Relaxed structures from a DFT study of the etch step (*Ge)2(*GeH)Ge(SH) + HF(g) + H2O(g) → (*Ge)2GeF(SH) + *GeH2 + H2O(g) (HF breaking the Ge-Ge dimer bond, with H2O as the proton's relay) on Ge(100)-(2×1), with one SH and one H on each dimer, and every SH on the same side of the row

They can include metastable forms and reference structures, such as a clean host or a free molecule. Learned potentials proposed many of the starting structures, and made any amorphous part.

A slab (FGe56H27OS4), relaxed in r2SCAN+rVV10 with the first 32 atoms held:
89
Lattice="11.3135 0 0 0 11.3135 0 0 0 27.5" pbc="T T F"
H 3.677 0.849 6.008
H 9.332 0.846 6.002
H 4.809 1.98 6.006
H 10.468 1.982 6.001
H 0.847 3.673 6.001
H 6.505 3.678 6.008
H 1.982 4.81 6.002
H 7.637 4.81 6.006
H 3.674 6.501 6
H 9.333 6.506 6.008
H 4.812 7.637 6.001
H 10.465 7.64 6.005
H 0.85 9.334 6.009
H 6.503 9.33 6.001
H 1.98 10.467 6.006
H 7.641 10.466 6
Ge 2.828 0 6.938
Ge 8.485 0 6.938
Ge 0 2.828 6.938
Ge 5.657 2.828 6.938
Ge 2.828 5.657 6.938
Ge 8.485 5.657 6.938
Ge 0 8.485 6.938
Ge 5.657 8.485 6.938
Ge 1.414 1.414 8.353
Ge 7.071 1.414 8.353
Ge 4.243 4.243 8.353
Ge 9.899 4.243 8.353
Ge 1.414 7.071 8.353
Ge 7.071 7.071 8.353
Ge 4.243 9.899 8.353
Ge 9.899 9.899 8.353
Ge 11.291 0.027 9.758
Ge 8.506 2.809 9.76
Ge 2.801 2.85 9.757
Ge 0.019 5.636 9.76
Ge 5.641 5.678 9.76
Ge 2.851 8.465 9.758
Ge 8.464 8.501 9.76
Ge 5.677 11.291 9.758
Ge 4.236 1.412 11.08
Ge 7.077 4.247 11.095
Ge 9.895 7.064 11.095
Ge 1.416 9.906 11.08
Ge 4.25 7.074 11.249
Ge 7.068 9.891 11.248
Ge 9.901 1.42 11.254
Ge 1.409 4.241 11.254
Ge 5.649 2.825 12.439
Ge 0.003 8.493 12.439
Ge 8.5 5.642 12.481
Ge 2.839 11.303 12.455
Ge 8.477 0.002 12.695
Ge 11.307 2.835 12.727
Ge 2.826 5.664 12.695
Ge 5.662 8.48 12.72
Ge 1.495 1.333 13.997
Ge 6.981 1.485 13.982
Ge 4.317 4.176 13.99
Ge 7.152 6.989 14.022
Ge 1.343 7.16 13.982
Ge 9.966 9.825 13.989
Ge 4.17 9.972 14.019
Ge 9.831 4.312 14.064
Ge 3.369 2.295 15.247
Ge 0.533 10.773 15.247
Ge 5.142 0.52 15.269
Ge 7.949 3.311 15.271
Ge 6.198 5.095 15.264
Ge 10.83 6.193 15.271
Ge 9.046 7.944 15.263
Ge 2.308 8.999 15.269
H 5.513 0.175 16.719
H 8.205 2.865 16.713
H 11.277 5.937 16.713
H 2.654 8.628 16.718
S 0.023 0.114 17.346
S 2.715 2.806 17.347
O 10.75 3.391 17.397
S 5.528 5.556 17.36
S 8.583 8.621 17.356
H 10.616 2.432 17.471
H 0.396 3.523 17.471
H 3.699 3.711 17.554
H 10.434 10.441 17.556
H 9.687 4.455 17.742
F 9.005 5.135 17.851
H 6.748 5.342 17.89
H 8.779 7.399 17.89

A slab (FGe56H27OS4), relaxed in r2SCAN+rVV10 with the first 32 atoms held:
89
Lattice="11.3135 0 0 0 11.3135 0 0 0 27.5" pbc="T T F"
H 3.677 0.849 6.008
H 9.332 0.846 6.002
H 4.809 1.98 6.006
H 10.468 1.982 6.001
H 0.847 3.673 6.001
H 6.505 3.678 6.008
H 1.982 4.81 6.002
H 7.637 4.81 6.006
H 3.674 6.501 6
H 9.333 6.506 6.008
H 4.812 7.637 6.001
H 10.465 7.64 6.005
H 0.85 9.334 6.009
H 6.503 9.33 6.001
H 1.98 10.467 6.006
H 7.641 10.466 6
Ge 2.828 0 6.938
Ge 8.485 0 6.938
Ge 0 2.828 6.938
Ge 5.657 2.828 6.938
Ge 2.828 5.657 6.938
Ge 8.485 5.657 6.938
Ge 0 8.485 6.938
Ge 5.657 8.485 6.938
Ge 1.414 1.414 8.353
Ge 7.071 1.414 8.353
Ge 4.243 4.243 8.353
Ge 9.899 4.243 8.353
Ge 1.414 7.071 8.353
Ge 7.071 7.071 8.353
Ge 4.243 9.899 8.353
Ge 9.899 9.899 8.353
Ge 11.287 0.022 9.758
Ge 2.813 2.848 9.761
Ge 8.506 2.807 9.76
Ge 0.025 5.633 9.758
Ge 5.636 5.673 9.76
Ge 2.849 8.464 9.758
Ge 8.462 8.513 9.756
Ge 5.674 11.296 9.762
Ge 4.246 1.419 11.102
Ge 7.066 4.234 11.093
Ge 9.902 7.078 11.075
Ge 1.41 9.901 11.082
Ge 4.239 7.063 11.248
Ge 9.896 1.412 11.254
Ge 1.425 4.242 11.252
Ge 7.069 9.904 11.252
Ge 8.488 5.664 12.431
Ge 0.012 8.474 12.448
Ge 2.816 0.001 12.452
Ge 5.673 2.815 12.484
Ge 8.474 0.008 12.72
Ge 0.003 2.83 12.7
Ge 2.837 5.651 12.722
Ge 5.645 8.489 12.696
Ge 1.49 1.349 14.016
Ge 4.326 4.158 14.027
Ge 9.83 4.332 13.971
Ge 7.135 6.993 13.982
Ge 1.342 7.144 14.016
Ge 9.978 9.821 13.983
Ge 4.156 9.977 13.99
Ge 7.003 1.481 14.065
Ge 9.021 7.942 15.227
Ge 5.122 0.491 15.281
Ge 3.371 2.276 15.287
Ge 8.01 3.363 15.263
Ge 6.226 5.113 15.264
Ge 10.795 6.168 15.262
Ge 2.317 9.001 15.272
Ge 0.534 10.769 15.253
H 5.392 0.039 16.718
H 8.471 3.112 16.701
H 11.133 5.803 16.714
H 2.678 8.651 16.723
S 8.501 8.61 17.324
S 11.283 0.057 17.364
O 7.958 0.562 17.369
H 8.926 0.648 17.411
S 2.711 2.75 17.366
S 5.806 5.785 17.369
H 7.781 10.925 17.44
H 7.689 7.56 17.591
H 6.91 1.647 17.723
H 10.838 10.142 17.697
F 6.233 2.331 17.834
H 3.968 2.756 17.848
H 6.039 4.566 17.896

A slab (FGe56H27OS4), relaxed in r2SCAN+rVV10 with the first 32 atoms held:
89
Lattice="11.3135 0 0 0 11.3135 0 0 0 27.5" pbc="T T F"
H 3.677 0.849 6.008
H 9.332 0.846 6.002
H 4.809 1.98 6.006
H 10.468 1.982 6.001
H 0.847 3.673 6.001
H 6.505 3.678 6.008
H 1.982 4.81 6.002
H 7.637 4.81 6.006
H 3.674 6.501 6
H 9.333 6.506 6.008
H 4.812 7.637 6.001
H 10.465 7.64 6.005
H 0.85 9.334 6.009
H 6.503 9.33 6.001
H 1.98 10.467 6.006
H 7.641 10.466 6
Ge 2.828 0 6.938
Ge 8.485 0 6.938
Ge 0 2.828 6.938
Ge 5.657 2.828 6.938
Ge 2.828 5.657 6.938
Ge 8.485 5.657 6.938
Ge 0 8.485 6.938
Ge 5.657 8.485 6.938
Ge 1.414 1.414 8.353
Ge 7.071 1.414 8.353
Ge 4.243 4.243 8.353
Ge 9.899 4.243 8.353
Ge 1.414 7.071 8.353
Ge 7.071 7.071 8.353
Ge 4.243 9.899 8.353
Ge 9.899 9.899 8.353
Ge 11.287 0.022 9.758
Ge 2.813 2.849 9.76
Ge 8.507 2.806 9.759
Ge 0.025 5.633 9.758
Ge 5.636 5.673 9.759
Ge 2.848 8.465 9.759
Ge 8.462 8.514 9.757
Ge 5.675 11.295 9.761
Ge 4.247 1.419 11.1
Ge 7.067 4.233 11.09
Ge 9.903 7.079 11.073
Ge 1.408 9.902 11.084
Ge 4.24 7.064 11.246
Ge 9.895 1.411 11.256
Ge 1.422 4.24 11.251
Ge 7.071 9.907 11.253
Ge 2.817 0.003 12.449
Ge 8.49 5.663 12.426
Ge 5.679 2.809 12.48
Ge 0.008 8.475 12.452
Ge 8.472 0.011 12.728
Ge 0.001 2.829 12.702
Ge 2.838 5.65 12.715
Ge 5.647 8.49 12.693
Ge 1.493 1.35 14.016
Ge 4.325 4.151 14.014
Ge 9.824 4.33 13.971
Ge 7.138 6.992 13.976
Ge 1.341 7.138 14.01
Ge 9.973 9.819 13.992
Ge 4.162 9.983 13.984
Ge 6.999 1.483 14.076
Ge 9.021 7.933 15.229
Ge 0.54 10.766 15.248
Ge 5.116 0.494 15.292
Ge 3.366 2.286 15.292
Ge 8.006 3.368 15.276
Ge 6.219 5.111 15.255
Ge 10.796 6.162 15.259
Ge 2.321 8.998 15.256
H 5.383 0.011 16.719
H 8.487 3.123 16.706
H 11.137 5.797 16.711
H 2.683 8.649 16.711
H 4.923 6.63 17.093
O 8.014 0.492 17.21
H 8.977 0.58 17.316
S 2.679 2.839 17.339
S 8.483 8.552 17.337
H 7.833 10.859 17.322
S 0.011 0.062 17.365
S 5.789 5.648 17.406
H 7.6 7.542 17.534
H 6.939 1.593 17.595
F 6.264 2.272 17.681
H 3.91 3.215 17.74
H 10.934 10.139 17.733

A slab (FGe56H27OS4), relaxed in r2SCAN+rVV10 with the first 32 atoms held:
89
Lattice="11.3135 0 0 0 11.3135 0 0 0 27.5" pbc="T T F"
H 3.677 0.849 6.008
H 9.332 0.846 6.002
H 4.809 1.98 6.006
H 10.468 1.982 6.001
H 0.847 3.673 6.001
H 6.505 3.678 6.008
H 1.982 4.81 6.002
H 7.637 4.81 6.006
H 3.674 6.501 6
H 9.333 6.506 6.008
H 4.812 7.637 6.001
H 10.465 7.64 6.005
H 0.85 9.334 6.009
H 6.503 9.33 6.001
H 1.98 10.467 6.006
H 7.641 10.466 6
Ge 2.828 0 6.938
Ge 8.485 0 6.938
Ge 0 2.828 6.938
Ge 5.657 2.828 6.938
Ge 2.828 5.657 6.938
Ge 8.485 5.657 6.938
Ge 0 8.485 6.938
Ge 5.657 8.485 6.938
Ge 1.414 1.414 8.353
Ge 7.071 1.414 8.353
Ge 4.243 4.243 8.353
Ge 9.899 4.243 8.353
Ge 1.414 7.071 8.353
Ge 7.071 7.071 8.353
Ge 4.243 9.899 8.353
Ge 9.899 9.899 8.353
Ge 11.292 0.024 9.76
Ge 8.51 2.805 9.756
Ge 2.803 2.851 9.762
Ge 0.021 5.635 9.757
Ge 5.637 5.679 9.759
Ge 2.848 8.466 9.758
Ge 8.464 8.505 9.763
Ge 5.676 11.292 9.756
Ge 4.238 1.409 11.085
Ge 7.079 4.243 11.081
Ge 9.903 7.068 11.09
Ge 1.414 9.903 11.089
Ge 4.242 7.072 11.248
Ge 9.901 1.417 11.257
Ge 1.405 4.242 11.257
Ge 7.068 9.902 11.251
Ge 5.665 2.822 12.433
Ge 8.503 5.639 12.457
Ge 0.005 8.484 12.452
Ge 2.832 11.309 12.462
Ge 8.479 0.007 12.709
Ge 11.304 2.833 12.729
Ge 2.818 5.667 12.702
Ge 5.65 8.49 12.708
Ge 1.489 1.336 14.013
Ge 6.995 1.507 14.003
Ge 4.319 4.164 13.965
Ge 7.16 6.998 13.977
Ge 1.338 7.157 14.012
Ge 9.972 9.825 13.995
Ge 4.158 9.968 14.022
Ge 9.817 4.319 14.052
Ge 3.391 2.289 15.245
Ge 6.164 5.149 15.232
Ge 5.149 0.514 15.259
Ge 7.943 3.351 15.306
Ge 10.813 6.179 15.292
Ge 9.033 7.944 15.259
Ge 2.296 9.01 15.29
Ge 0.518 10.788 15.273
H 5.506 0.176 16.716
H 8.295 2.896 16.728
H 11.221 5.851 16.732
H 2.66 8.638 16.734
H 2.288 3.862 17.178
S 5.295 5.934 17.177
S 11.232 0.177 17.311
H 6.229 6.902 17.32
S 8.472 8.598 17.343
S 3.054 2.781 17.412
H 10.437 10.422 17.537
F 8.874 5.35 17.781
H 8.72 7.376 17.863
H 8.237 4.852 18.334
H 6.352 4.555 18.632
H 7.084 3.248 19.034
O 7.131 4.206 19.113

A slab (FGe56H25S4), relaxed in r2SCAN+rVV10 with the first 32 atoms held:
86
Lattice="11.3135 0 0 0 11.3135 0 0 0 27.5" pbc="T T F"
H 3.677 0.849 6.008
H 9.332 0.846 6.002
H 4.809 1.98 6.006
H 10.468 1.982 6.001
H 0.847 3.673 6.001
H 6.505 3.678 6.008
H 1.982 4.81 6.002
H 7.637 4.81 6.006
H 3.674 6.501 6
H 9.333 6.506 6.008
H 4.812 7.637 6.001
H 10.465 7.64 6.005
H 0.85 9.334 6.009
H 6.503 9.33 6.001
H 1.98 10.467 6.006
H 7.641 10.466 6
Ge 2.828 0 6.938
Ge 8.485 0 6.938
Ge 0 2.828 6.938
Ge 5.657 2.828 6.938
Ge 2.828 5.657 6.938
Ge 8.485 5.657 6.938
Ge 0 8.485 6.938
Ge 5.657 8.485 6.938
Ge 1.414 1.414 8.353
Ge 7.071 1.414 8.353
Ge 4.243 4.243 8.353
Ge 9.899 4.243 8.353
Ge 1.414 7.071 8.353
Ge 7.071 7.071 8.353
Ge 4.243 9.899 8.353
Ge 9.899 9.899 8.353
Ge 11.289 0.024 9.765
Ge 2.832 2.839 9.76
Ge 8.515 2.798 9.76
Ge 0.008 5.641 9.754
Ge 5.63 5.684 9.761
Ge 2.842 8.471 9.758
Ge 8.474 8.481 9.76
Ge 5.669 11.31 9.753
Ge 4.274 1.433 11.136
Ge 7.072 4.24 11.075
Ge 9.885 7.041 11.132
Ge 1.41 9.904 11.098
Ge 1.417 4.241 11.198
Ge 4.232 7.08 11.249
Ge 7.068 9.899 11.192
Ge 9.9 1.411 11.27
Ge 2.834 0.006 12.467
Ge 5.715 2.86 12.515
Ge 8.458 5.598 12.507
Ge 11.308 8.481 12.468
Ge 0.025 2.866 12.678
Ge 2.78 5.665 12.668
Ge 5.644 8.54 12.663
Ge 8.438 11.288 12.675
Ge 7.148 7.08 13.941
Ge 1.481 1.355 13.997
Ge 7.022 1.46 14.044
Ge 4.24 4.169 13.96
Ge 9.849 4.284 14.039
Ge 1.333 7.15 14.024
Ge 9.956 9.842 13.994
Ge 4.166 9.99 14.027
Ge 5.716 5.616 15.243
Ge 0.535 10.783 15.243
Ge 5.136 0.531 15.298
H 9.859 1.452 15.314
Ge 3.348 2.301 15.275
Ge 8.77 2.54 15.345
Ge 10.796 6.164 15.285
Ge 9.032 7.949 15.251
Ge 2.296 9.02 15.269
F 6.842 4.531 16.086
H 5.483 0.167 16.749
H 11.133 5.841 16.748
H 2.575 8.744 16.748
H 8.472 2.84 16.805
S 4.615 6.626 16.887
H 5.576 7.549 17.095
S 2.675 2.955 17.309
S 8.435 8.55 17.342
S 0.121 0.05 17.37
H 3.767 3.706 17.542
H 11.03 10.129 17.728
H 8.286 7.28 17.764

A slab (FGe56H25S4), relaxed in r2SCAN+rVV10 with the first 32 atoms held:
86
Lattice="11.3135 0 0 0 11.3135 0 0 0 27.5" pbc="T T F"
H 3.677 0.849 6.008
H 9.332 0.846 6.002
H 4.809 1.98 6.006
H 10.468 1.982 6.001
H 0.847 3.673 6.001
H 6.505 3.678 6.008
H 1.982 4.81 6.002
H 7.637 4.81 6.006
H 3.674 6.501 6
H 9.333 6.506 6.008
H 4.812 7.637 6.001
H 10.465 7.64 6.005
H 0.85 9.334 6.009
H 6.503 9.33 6.001
H 1.98 10.467 6.006
H 7.641 10.466 6
Ge 2.828 0 6.938
Ge 8.485 0 6.938
Ge 0 2.828 6.938
Ge 5.657 2.828 6.938
Ge 2.828 5.657 6.938
Ge 8.485 5.657 6.938
Ge 0 8.485 6.938
Ge 5.657 8.485 6.938
Ge 1.414 1.414 8.353
Ge 7.071 1.414 8.353
Ge 4.243 4.243 8.353
Ge 9.899 4.243 8.353
Ge 1.414 7.071 8.353
Ge 7.071 7.071 8.353
Ge 4.243 9.899 8.353
Ge 9.899 9.899 8.353
Ge 11.289 0.025 9.765
Ge 2.833 2.839 9.761
Ge 8.515 2.798 9.76
Ge 0.008 5.641 9.754
Ge 5.63 5.684 9.761
Ge 2.842 8.471 9.758
Ge 8.474 8.482 9.76
Ge 5.669 11.31 9.754
Ge 4.273 1.433 11.138
Ge 7.071 4.239 11.074
Ge 9.885 7.04 11.132
Ge 1.411 9.904 11.097
Ge 1.417 4.241 11.197
Ge 4.232 7.08 11.25
Ge 7.069 9.899 11.193
Ge 9.9 1.413 11.27
Ge 2.833 0.004 12.469
Ge 5.715 2.861 12.517
Ge 8.458 5.597 12.506
Ge 11.309 8.481 12.466
Ge 0.027 2.867 12.679
Ge 2.78 5.664 12.668
Ge 5.645 8.539 12.664
Ge 8.439 11.29 12.676
Ge 7.148 7.077 13.941
Ge 1.479 1.354 13.998
Ge 7.022 1.462 14.046
Ge 4.242 4.173 13.962
Ge 9.849 4.285 14.039
Ge 1.334 7.15 14.021
Ge 9.958 9.842 13.991
Ge 4.165 9.987 14.028
Ge 9.034 7.947 15.246
Ge 0.533 10.781 15.248
Ge 5.135 0.53 15.298
H 9.861 1.45 15.312
Ge 3.348 2.302 15.269
Ge 8.773 2.539 15.346
Ge 5.718 5.614 15.25
Ge 10.798 6.164 15.284
Ge 2.294 9.017 15.269
F 6.844 4.519 16.081
H 5.48 0.168 16.749
H 11.137 5.842 16.746
H 2.577 8.729 16.744
H 8.476 2.836 16.806
S 4.632 6.62 16.909
H 5.588 7.556 17.092
S 2.647 2.947 17.296
S 8.424 8.562 17.332
S 0.101 0.01 17.381
H 3.791 3.589 17.603
H 10.785 10.158 17.636
H 8.318 7.297 17.778

A slab (FGe56H25S4), relaxed in r2SCAN+rVV10 with the first 32 atoms held:
86
Lattice="11.3135 0 0 0 11.3135 0 0 0 27.5" pbc="T T F"
H 3.677 0.849 6.008
H 9.332 0.846 6.002
H 4.809 1.98 6.006
H 10.468 1.982 6.001
H 0.847 3.673 6.001
H 6.505 3.678 6.008
H 1.982 4.81 6.002
H 7.637 4.81 6.006
H 3.674 6.501 6
H 9.333 6.506 6.008
H 4.812 7.637 6.001
H 10.465 7.64 6.005
H 0.85 9.334 6.009
H 6.503 9.33 6.001
H 1.98 10.467 6.006
H 7.641 10.466 6
Ge 2.828 0 6.938
Ge 8.485 0 6.938
Ge 0 2.828 6.938
Ge 5.657 2.828 6.938
Ge 2.828 5.657 6.938
Ge 8.485 5.657 6.938
Ge 0 8.485 6.938
Ge 5.657 8.485 6.938
Ge 1.414 1.414 8.353
Ge 7.071 1.414 8.353
Ge 4.243 4.243 8.353
Ge 9.899 4.243 8.353
Ge 1.414 7.071 8.353
Ge 7.071 7.071 8.353
Ge 4.243 9.899 8.353
Ge 9.899 9.899 8.353
Ge 11.289 0.024 9.765
Ge 2.833 2.838 9.761
Ge 8.515 2.798 9.76
Ge 0.007 5.641 9.753
Ge 5.63 5.684 9.761
Ge 2.842 8.471 9.758
Ge 8.474 8.481 9.76
Ge 5.67 11.309 9.752
Ge 4.276 1.432 11.136
Ge 7.072 4.241 11.076
Ge 9.885 7.041 11.132
Ge 1.411 9.905 11.098
Ge 1.416 4.241 11.197
Ge 4.232 7.08 11.249
Ge 7.069 9.899 11.193
Ge 9.9 1.411 11.269
Ge 2.836 0.005 12.468
Ge 5.717 2.859 12.516
Ge 8.459 5.596 12.509
Ge 11.307 8.483 12.466
Ge 0.026 2.866 12.678
Ge 2.778 5.667 12.667
Ge 5.643 8.539 12.665
Ge 8.44 11.287 12.675
Ge 7.148 7.08 13.942
Ge 1.484 1.357 13.997
Ge 7.027 1.46 14.044
Ge 4.239 4.17 13.957
Ge 9.853 4.285 14.042
Ge 1.33 7.152 14.021
Ge 9.958 9.842 13.994
Ge 4.169 9.989 14.03
Ge 5.712 5.614 15.239
Ge 0.538 10.784 15.241
Ge 5.139 0.533 15.296
H 9.865 1.455 15.32
Ge 3.352 2.303 15.276
Ge 8.773 2.542 15.35
Ge 10.794 6.17 15.285
Ge 9.029 7.953 15.253
Ge 2.297 9.018 15.269
F 6.826 4.515 16.08
H 5.484 0.17 16.747
H 11.14 5.845 16.745
H 2.57 8.735 16.747
H 8.474 2.841 16.81
S 4.61 6.634 16.881
H 5.553 7.58 17.069
S 2.707 2.948 17.323
S 8.43 8.569 17.336
S 0.122 0.072 17.362
H 3.822 3.67 17.549
H 8.212 7.305 17.75
H 0.012 10.118 17.801

A slab (FGe56H25S4), relaxed in r2SCAN+rVV10 with the first 32 atoms held:
86
Lattice="11.3135 0 0 0 11.3135 0 0 0 27.5" pbc="T T F"
H 3.677 0.849 6.008
H 9.332 0.846 6.002
H 4.809 1.98 6.006
H 10.468 1.982 6.001
H 0.847 3.673 6.001
H 6.505 3.678 6.008
H 1.982 4.81 6.002
H 7.637 4.81 6.006
H 3.674 6.502 6
H 9.333 6.506 6.008
H 4.812 7.638 6.001
H 10.465 7.64 6.005
H 0.85 9.334 6.009
H 6.503 9.33 6.001
H 1.98 10.467 6.006
H 7.641 10.466 6
Ge 2.828 0 6.938
Ge 8.485 0 6.938
Ge 0 2.828 6.938
Ge 5.657 2.828 6.938
Ge 2.828 5.657 6.938
Ge 8.485 5.657 6.938
Ge 0 8.485 6.938
Ge 5.657 8.485 6.938
Ge 1.414 1.414 8.353
Ge 7.071 1.414 8.353
Ge 4.243 4.243 8.353
Ge 9.899 4.243 8.353
Ge 1.414 7.071 8.353
Ge 7.071 7.071 8.353
Ge 4.243 9.899 8.353
Ge 9.899 9.899 8.353
Ge 11.288 0.025 9.764
Ge 2.833 2.84 9.761
Ge 8.511 2.801 9.76
Ge 0.007 5.643 9.753
Ge 5.63 5.683 9.763
Ge 2.845 8.468 9.756
Ge 8.473 8.481 9.761
Ge 5.672 11.309 9.751
Ge 4.28 1.434 11.134
Ge 7.072 4.243 11.081
Ge 9.882 7.037 11.133
Ge 1.413 9.901 11.088
Ge 1.417 4.245 11.196
Ge 7.067 9.899 11.194
Ge 9.895 1.413 11.265
Ge 4.233 7.08 11.253
Ge 2.839 0 12.452
Ge 5.719 2.858 12.522
Ge 8.456 5.6 12.517
Ge 11.309 8.481 12.457
Ge 0.018 2.873 12.668
Ge 2.778 5.667 12.672
Ge 5.645 8.539 12.668
Ge 8.439 11.289 12.674
Ge 1.479 1.356 13.96
Ge 4.238 4.166 13.962
Ge 9.855 4.288 14.046
Ge 1.32 7.149 14.021
Ge 7.145 7.081 13.953
Ge 9.956 9.836 13.979
Ge 4.168 9.995 14.026
Ge 7.027 1.457 14.053
Ge 5.713 5.61 15.25
Ge 0.537 10.789 15.212
Ge 5.132 0.534 15.303
H 9.87 1.456 15.337
Ge 3.334 2.295 15.259
Ge 10.782 6.179 15.294
Ge 9.018 7.972 15.263
Ge 2.294 9.02 15.259
Ge 8.775 2.544 15.356
F 6.831 4.503 16.069
H 11.148 5.842 16.746
H 2.559 8.74 16.742
H 5.468 0.167 16.754
H 8.476 2.846 16.815
S 4.762 6.759 16.899
H 3.861 5.804 17.202
S 0.08 0.07 17.343
S 2.744 3.073 17.274
S 8.414 8.671 17.304
H 1.933 2.029 17.559
H 7.743 7.541 17.602
H 0.543 10.237 17.872

A slab (FGe56H25S4), relaxed in r2SCAN+rVV10 with the first 32 atoms held:
86
Lattice="11.3135 0 0 0 11.3135 0 0 0 27.5" pbc="T T F"
H 3.677 0.849 6.008
H 9.332 0.846 6.002
H 4.809 1.98 6.006
H 10.468 1.982 6.001
H 0.847 3.673 6.001
H 6.505 3.678 6.008
H 1.982 4.81 6.002
H 7.637 4.81 6.006
H 3.674 6.501 6
H 9.333 6.506 6.008
H 4.812 7.637 6.001
H 10.465 7.64 6.005
H 0.85 9.334 6.009
H 6.503 9.33 6.001
H 1.98 10.467 6.006
H 7.641 10.466 6
Ge 2.828 0 6.938
Ge 8.485 0 6.938
Ge 0 2.828 6.938
Ge 5.657 2.828 6.938
Ge 2.828 5.657 6.938
Ge 8.485 5.657 6.938
Ge 0 8.485 6.938
Ge 5.657 8.485 6.938
Ge 1.414 1.414 8.353
Ge 7.071 1.414 8.353
Ge 4.243 4.243 8.353
Ge 9.899 4.243 8.353
Ge 1.414 7.071 8.353
Ge 7.071 7.071 8.353
Ge 4.243 9.899 8.353
Ge 9.899 9.899 8.353
Ge 11.289 0.024 9.765
Ge 2.832 2.839 9.76
Ge 8.515 2.798 9.76
Ge 0.008 5.641 9.754
Ge 5.63 5.683 9.76
Ge 2.842 8.471 9.758
Ge 8.474 8.482 9.759
Ge 5.669 11.31 9.753
Ge 4.273 1.433 11.137
Ge 7.072 4.239 11.075
Ge 9.886 7.041 11.132
Ge 1.412 9.904 11.097
Ge 1.417 4.241 11.199
Ge 4.232 7.079 11.249
Ge 7.068 9.899 11.191
Ge 9.9 1.412 11.269
Ge 2.833 0.006 12.468
Ge 5.714 2.86 12.515
Ge 8.459 5.598 12.505
Ge 11.31 8.482 12.467
Ge 0.026 2.866 12.68
Ge 2.78 5.665 12.669
Ge 5.643 8.541 12.662
Ge 8.438 11.289 12.673
Ge 7.146 7.079 13.938
Ge 1.48 1.352 14.001
Ge 7.021 1.459 14.041
Ge 4.241 4.17 13.962
Ge 9.848 4.284 14.038
Ge 1.333 7.15 14.025
Ge 9.958 9.845 13.991
Ge 4.164 9.988 14.026
Ge 5.719 5.615 15.244
Ge 9.031 7.952 15.242
Ge 5.137 0.528 15.296
H 9.858 1.449 15.3
Ge 3.35 2.299 15.274
Ge 8.77 2.537 15.342
Ge 10.793 6.165 15.284
Ge 2.295 9.019 15.272
Ge 0.534 10.781 15.251
F 6.85 4.527 16.076
H 5.481 0.168 16.749
H 11.127 5.842 16.748
H 2.582 8.739 16.748
H 8.479 2.831 16.804
S 4.628 6.623 16.897
H 5.595 7.542 17.102
S 2.677 2.941 17.311
S 8.433 8.579 17.328
S 0.11 0.043 17.379
H 3.801 3.632 17.578
H 10.809 10.194 17.675
H 8.37 7.32 17.802
